First-principles data

rev-vdW-DF2//r2SCAN+rVV10 gives initially bare Mo(110), after adsorbing 4.8 H per nm² (0.84 nm² cell) (remark: r2SCAN+rVV10 missed its lab check on level shifts) an electronic work function of 4.80 eV and a work function change relative to the unmodified surface of 0.02 eV.

rev-vdW-DF2 gives CH3C on Co(0001) (surface cell area 0.85 nm²) a work function at an adsorbate density of 1.2 nm⁻² of 4.75 eV, an average Bader charge per adsorbate at a coverage of 1.2 nm⁻² of -0.40 e, a work function at an adsorbate density of 3.5 nm⁻² of 4.16 eV, an average Bader charge per adsorbate at a coverage of 3.5 nm⁻² of -0.41 e, a work function at an adsorbate density of 4.7 nm⁻² of 3.96 eV and an average Bader charge per adsorbate at a coverage of 4.7 nm⁻² of -0.41 e.

PBEsol on rescaled r2SCAN geometries predicts that an isolated [111] nanowire with a diameter of 0.96 nm, made of IrAl (Pm-3m) (Al14Ir14 per period, 28 atoms in total) (remark: this method missed its lab check on elements' work functions) has a workfunction ϕ of 4.92 eV.

rev-vdW-DF2//r2SCAN+rVV10 gives a rearranged form of bare C54-TiSi2(001), after adsorbing 5.1 H per nm² (1.57 nm² surface cell) an electronic work function of 4.68 eV and a work function change relative to the unmodified surface of 0.10 eV.

RPBE//r2SCAN+rVV10 gives bare Cu(100) following nitrogen adsorption, 1.0 × 10¹⁴ cm⁻² N added (1.01 nm² surface cell) (remark: r2SCAN+rVV10 missed its lab check on level shifts) an electronic work function of 4.43 eV and a work function change relative to the unmodified surface of 0.08 eV.

rev-vdW-DF2 gives NO overlayer on TiN(100) with both N and Ti exposed (surface cell area 1.07 nm²) (remark: the surface itself rearranges) a work function at an adsorbate density of 13.0 nm⁻² of 6.09 eV, an average Bader charge per adsorbate at a coverage of 13.0 nm⁻² of -0.37 e, a work function at an adsorbate density of 14.9 nm⁻² of 6.18 eV and an average Bader charge per adsorbate at a coverage of 14.9 nm⁻² of -0.36 e.

r2SCAN+rVV10 gives a pseudomorphic V overlayer on Ir(111) (1 ML) an electronic work function (EWF) of 4.36 eV, a closest film–substrate contact to Ir, first film layer of 2.57 angstrom, an average Bader charge of the first-layer atoms of 0.50 e, an unsigned Hirshfeld spin moment per atom in the outermost layer of 1.20 μ_B and a d-band center of the top layer relative to the Fermi level of 0.40 eV.

rev-vdW-DF2 predicts that NiSi2(111)-Si surface carrying an atomic O adlayer (surface cell area 1.15 nm²) (remark: the surface itself rearranges; at best metastable in rev-vdW-DF2; may be far too high, as forms that rebuild the surface were set aside) has a work function at an adsorbate density of 11.3 nm⁻² of 5.92 eV, an average Bader charge per adsorbate at a coverage of 11.3 nm⁻² of -1.51 e, a work function at an adsorbate density of 13.0 nm⁻² of 7.06 eV and an average Bader charge per adsorbate at a coverage of 13.0 nm⁻² of -1.47 e.

rev-vdW-DF2 gives an adlayer of CuCp on Al-terminated θ-CuAl2(001) (surface cell area 1.83 nm²) a work function at an adsorbate density of 3.3 nm⁻² of 4.13 eV and an average Bader charge per adsorbate at a coverage of 3.3 nm⁻² of -1.33 e.

r2SCAN+rVV10 gives a coherently strained Zn film on bare TiC(100) (1 ML) an electronic work function (EWF) of 4.71 eV, a closest film–substrate contact to C, first film layer of 2.04 angstrom, an average Bader charge of the first-layer atoms of 0.10 e and an unsigned Hirshfeld spin moment per atom in the outermost layer of 0.00 μ_B.

r2SCAN+rVV10 predicts that pseudomorphic Zn on Ir(100) (1 monolayer) has an electronic work function (EWF) of 4.20 eV, a closest film–substrate contact to Ir, first film layer of 2.62 angstrom, an average Bader charge of the first-layer atoms of 0.30 e and an unsigned Hirshfeld spin moment per atom in the outermost layer of 0.00 μ_B.

rev-vdW-DF2 gives an adlayer of RuCp on Ru(0001) (surface cell area 1.59 nm²) (remark: a forced packing, past saturation) a work function at an adsorbate density of 5.0 nm⁻² of 4.00 eV and an average Bader charge per adsorbate at a coverage of 5.0 nm⁻² of -0.04 e.

r2SCAN gives an unsupported (100) film with a thickness of 1.29 nm, made of nickel monoaluminide (Pm-3m) (ordered array of 6.1 hydrogen adatoms per nm² on the upper face of 9 atomic layers ending in aluminum on both sides) (remark: this method missed its lab check on elements' work functions) an average work function of the top and bottom surfaces of 4.42 eV.

rev-vdW-DF2 predicts that an adlayer of CoCp on Si-terminated CoSi2(111) (surface cell area 1.49 nm²) has a work function at an adsorbate density of 0.7 nm⁻² of 4.35 eV, an average Bader charge per adsorbate at a coverage of 0.7 nm⁻² of 0.19 e, a work function at an adsorbate density of 1.3 nm⁻² of 3.83 eV, an average Bader charge per adsorbate at a coverage of 1.3 nm⁻² of 0.12 e, a work function at an adsorbate density of 2.0 nm⁻² of 3.47 eV and an average Bader charge per adsorbate at a coverage of 2.0 nm⁻² of 0.07 e.

PBEsol on rescaled r2SCAN geometries predicts that an isolated [111] nanowire with a diameter of 0.57 nm, made of elemental tantalum (Im-3m) (periodic cell containing 4 atoms) (remark: this method missed its lab check on elements' work functions; partly reconstructed from the ideal cut) has a workfunction ϕ of 3.94 eV.

r2SCAN+rVV10 gives a pseudomorphic Ir overlayer on Cu(110) (2-monolayer film) an electronic work function (EWF) of 5.47 eV, a closest film–substrate contact to Cu, first film layer of 2.66 angstrom, an average Bader charge of the first-layer atoms of -0.16 e, an unsigned Hirshfeld spin moment per atom in the outermost layer of 0.00 μ_B and a d-band center of the top layer relative to the Fermi level of -2.64 eV.

r2SCAN gives an unsupported (100) film with a thickness of 1.72 nm, made of tantalum monoarsenide (I41md) (10 monolayers) (remark: this method missed its lab check on elements' work functions) a workfunction ϕ of 4.79 eV.

rev-vdW-DF2 gives an adlayer of CH3 on the Si termination of NbSi2(10-12) (surface cell area 1.53 nm²) (remark: the surface itself rearranges) a work function at an adsorbate density of 6.5 nm⁻² of 3.54 eV, an average Bader charge per adsorbate at a coverage of 6.5 nm⁻² of -0.69 e, a work function at an adsorbate density of 7.8 nm⁻² of 3.68 eV, an average Bader charge per adsorbate at a coverage of 7.8 nm⁻² of -0.67 e, a work function at an adsorbate density of 9.1 nm⁻² of 3.57 eV and an average Bader charge per adsorbate at a coverage of 9.1 nm⁻² of -0.65 e.

RPBE on rescaled r2SCAN geometries predicts that a free-standing 0.72 nm thick (0001) film of TaN (P-6m2) (5 atomic layers, both faces Ta-terminated, with 6.7 N atoms/nm² adsorbed in an ordered layer on the top face) (remark: this method missed its lab check on elements' work functions) has an average work function of the top and bottom surfaces of 5.15 eV.

r2SCAN+rVV10 gives an epitaxial V film lattice-matched in plane to bare cubic TaN(100) (3-monolayer film) (remark: includes a change of the substrate itself; a soft, vacancy-free slab, unlike the real crystal; the slab's layers can slide, which moves energies by 0.2 eV) an electronic work function (EWF) of 3.86 eV, a closest film–substrate contact to N, first film layer of 2.07 angstrom, an average Bader charge of the first-layer atoms of 0.40 e, an unsigned Hirshfeld spin moment per atom in the outermost layer of 1.07 μ_B and a d-band center of the top layer relative to the Fermi level of 0.71 eV.

r2SCAN gives a free-standing 1.55 nm diameter [111] nanowire of RhAl (Pm-3m) (74 atoms per repeat, as Al37Rh37) (remark: this method missed its lab check on elements' work functions) a workfunction ϕ of 4.64 eV.

r2SCAN+rVV10 gives a coherently strained Ni film on clean Ti-terminated TiN(111) (2-monolayer film) (remark: the slab's magnetism may be an artefact) an electronic work function (EWF) of 4.04 eV, a closest film–substrate contact to Ti, first film layer of 2.53 angstrom, an average Bader charge of the first-layer atoms of -0.64 e, an unsigned Hirshfeld spin moment per atom in the outermost layer of 1.04 μ_B and a d-band center of the top layer relative to the Fermi level of -1.72 eV.

rev-vdW-DF2 gives N,N'-dimethylacetamidinate adsorbates on the Al/Co-terminated CoAl(110) surface (1.6 nm² cell, Me-amd: N,N'-dimethylacetamidinate) (remark: the program warned about an electronic state) a work function at an adsorbate density of 1.3 nm⁻² of 3.69 eV and an average Bader charge per adsorbate at a coverage of 1.3 nm⁻² of -0.50 e.

r2SCAN+rVV10 predicts that a pseudomorphic Pd overlayer on Mo(110) (2-monolayer film) has an electronic work function (EWF) of 5.29 eV, a closest film–substrate contact to Mo, first film layer of 2.67 angstrom, an average Bader charge of the first-layer atoms of -0.26 e, an unsigned Hirshfeld spin moment per atom in the outermost layer of 0.00 μ_B and a d-band center of the top layer relative to the Fermi level of -1.66 eV.

rev-vdW-DF2 gives a layer of adsorbed N atoms on Mo/Si-terminated tetragonal MoSi2(110) (surface cell area 1.25 nm²) (remark: the surface itself rearranges; lies above a mixture of thinner and denser layers in rev-vdW-DF2; may be far too high, as forms that rebuild the surface were set aside) a work function at an adsorbate density of 12.8 nm⁻² of 5.58 eV and an average Bader charge per adsorbate at a coverage of 12.8 nm⁻² of -1.97 e.

rev-vdW-DF2 gives an adlayer of NH on Al/Sc-terminated Al3Sc(111) (1.16 nm² cell) a work function at an adsorbate density of 6.9 nm⁻² of 2.77 eV, an average Bader charge per adsorbate at a coverage of 6.9 nm⁻² of -1.58 e, a work function at an adsorbate density of 10.3 nm⁻² of 2.44 eV and an average Bader charge per adsorbate at a coverage of 10.3 nm⁻² of -1.57 e.

rev-vdW-DF2//r2SCAN+rVV10 predicts that initially bare Al(111), after adsorbing 1.2 I per nm² (0.83 nm² cell) (remark: r2SCAN+rVV10 missed its lab check on level shifts) has an electronic work function of 4.50 eV and a work function change relative to the unmodified surface of 0.26 eV.

rev-vdW-DF2 gives an adlayer of CH3O on the Si termination of Mo5Si3(110) (surface cell area 1.01 nm²) a work function at an adsorbate density of 6.0 nm⁻² of 3.59 eV, an average Bader charge per adsorbate at a coverage of 6.0 nm⁻² of -0.69 e, a work function at an adsorbate density of 8.0 nm⁻² of 3.59 eV, an average Bader charge per adsorbate at a coverage of 8.0 nm⁻² of -0.71 e, a work function at an adsorbate density of 9.0 nm⁻² of 3.44 eV and an average Bader charge per adsorbate at a coverage of 9.0 nm⁻² of -0.72 e.

PBEsol on rescaled r2SCAN geometries gives an isolated [110] nanowire with a diameter of 1.09 nm, made of columbium (Im-3m) (periodic cell containing 24 atoms) (remark: this method missed its lab check on elements' work functions) a workfunction ϕ of 3.68 eV.

rev-vdW-DF2 predicts that an adlayer of atomic C on Ir(111) (1.03 nm² cell) has a work function at an adsorbate density of 6.8 nm⁻² of 6.01 eV, an average Bader charge per adsorbate at a coverage of 6.8 nm⁻² of -0.40 e, a work function at an adsorbate density of 7.8 nm⁻² of 6.08 eV, an average Bader charge per adsorbate at a coverage of 7.8 nm⁻² of -0.37 e, a work function at an adsorbate density of 9.7 nm⁻² of 6.10 eV and an average Bader charge per adsorbate at a coverage of 9.7 nm⁻² of -0.35 e.

r2SCAN+rVV10 gives free-standing graphene with a single C vacancy whose 3 rim atoms are replaced by N (in-plane supercell, number of atoms = 71) a work function of 4.62 eV.

r2SCAN+rVV10 predicts that N adsorbed on clean RuAl(110), coverage 16.0 nm⁻² (1.00 nm² surface cell) (remark: a rebuilt layer, which a real surface needn't reach; r2SCAN+rVV10's magnetism here may be an artefact; this method missed its lab check on level shifts) has an electronic work function of 3.60 eV and a work function change relative to the unmodified surface of -1.23 eV.